DFT results

- rock-salt MgO(100) on top of rhombohedral Bi2GeTe4(0001): r2SCAN+rVV10 work of interfacial separation 0.318 J/m², d_min (film–substrate) 3.37 Å, interface dipole Δ -0.406 eV
- tetragonal SnO2(100) on top of wurtzite-derived Zn2PN3(100): r2SCAN+rVV10 work of interfacial separation 0.609 J/m², d_min (film–substrate) 2.07 Å, interface dipole Δ 0.882 eV
- α-Al(100) on top of hexagonal MnSb(10-10): r2SCAN+rVV10 work of interfacial separation 1.10 J/m², d_min (film–substrate) 2.66 Å, work function difference (Al minus MnSb) -0.327 eV
- trigonal SrSb2O6(10-11) on top of orthorhombic Ta3N5(001), lattice match 2: r2SCAN+rVV10 work of interfacial separation 2.18 J/m², d_min (film–substrate) 2.01 Å, interface dipole Δ 0.573 eV
- hexagonal Mg(0001) on top of cubic VH2(111): r2SCAN+rVV10 work of interfacial separation 1.40 J/m², d_min (film–substrate) 1.95 Å, work function difference (Mg minus VH2) -0.711 eV
- rhombohedral InGaZnO4(11-20) on top of cubic BeSe(110): r2SCAN+rVV10 work of interfacial separation 1.21 J/m², d_min (film–substrate) 1.53 Å, interface dipole Δ -1.71 eV
- MoO3 homobilayer: r2SCAN+rVV10 interlayer separation energy 0.393 J/m², interfacial shear stiffness 76.7 GPa/nm, spacing between the closest atomic planes of the two layers 0.696 Å
- monoclinic Nb2Se(100) on top of cubic BaS(100): r2SCAN+rVV10 (remark: this method failed a lab check: work of separation) work of interfacial separation 0.818 J/m²
- P-3m1 MgBr2(0001) on Immm CsS(101), fit 2: r2SCAN+rVV10 work of interfacial separation 0.136 J/m², d_min (film–substrate) 3.63 Å, interface dipole Δ 0.341 eV
- monoclinic ZnWO4(110) on top of cubic InP(110): r2SCAN+rVV10 work of interfacial separation 0.705 J/m², d_min (film–substrate) 1.66 Å, interface dipole Δ 0.952 eV
- cubic SrF2(110) on top of tetragonal BaSrTi2O6(100) [perovskite (110)]: r2SCAN+rVV10 work of interfacial separation 0.760 J/m², d_min (film–substrate) 2.42 Å, interface dipole Δ -1.42 eV
- cubic SrO(100) on top of cubic PbTiO3(100): r2SCAN+rVV10 work of interfacial separation 1.14 J/m², d_min (film–substrate) 1.87 Å, interface dipole Δ -2.31 eV
- cubic CsBr(110) on top of tetragonal CuGaS2(110): r2SCAN+rVV10 work of interfacial separation 0.374 J/m², d_min (film–substrate) 2.50 Å, interface dipole Δ -2.14 eV
- I-43d Y2C3(100) on F-43m ZnS(100): r2SCAN+rVV10 (remark: this method failed a lab check: work of separation) work of interfacial separation 1.80 J/m²
- rock-salt MgO(100) on top of NaCl-type HoN(100): r2SCAN+rVV10 work of interfacial separation 0.629 J/m², d_min (film–substrate) 2.53 Å, interface dipole Δ -0.561 eV
- rock-salt KF(100) on top of orthorhombic MgSiN2(100): r2SCAN+rVV10 work of interfacial separation 0.825 J/m², d_min (film–substrate) 1.70 Å, interface dipole Δ -1.95 eV
- fcc Au(111) on top of cubic GaSb(111)A: r2SCAN+rVV10 (remark: this method failed a lab check: work of separation) work of interfacial separation 1.19 J/m²
- zinc-blende BeTe(110) on top of tetragonal AlGaAs2(100) [zincblende (110)]: r2SCAN+rVV10 work of interfacial separation 1.54 J/m², d_min (film–substrate) 2.22 Å, interface dipole Δ -0.0924 eV
- cubic LiCl(100) on top of cubic Rb2TeCl6(111), lattice match 2: r2SCAN+rVV10 work of interfacial separation 0.226 J/m², d_min (film–substrate) 2.86 Å, interface dipole Δ 0.320 eV
- cubic YPd3(100) on top of cubic BaZrO3(100): r2SCAN+rVV10 (remark: this method failed a lab check: work of separation) work of interfacial separation 1.98 J/m²
- tetragonal ZnF2(101) on top of monoclinic SrGa4O7(100): r2SCAN+rVV10 work of interfacial separation 1.62 J/m², d_min (film–substrate) 1.84 Å, interface dipole Δ -0.191 eV
- P63/mmc TaS2(0001) on P63/mmc Ru(10-10), fit 2: r2SCAN+rVV10 work of interfacial separation 2.33 J/m², d_min (film–substrate) 2.24 Å, work function difference (TaS2 minus Ru) 1.30 eV
- Fm-3m LiF(100) on Pm-3m ScF3(110), fit 3: r2SCAN+rVV10 work of interfacial separation 0.568 J/m², d_min (film–substrate) 1.86 Å, interface dipole Δ -3.06 eV
- Fm-3m Pt(111) on Fm-3m Al(111): r2SCAN+rVV10 work of interfacial separation 5.51 J/m², d_min (film–substrate) 2.52 Å, work function difference (Pt minus Al) 1.71 eV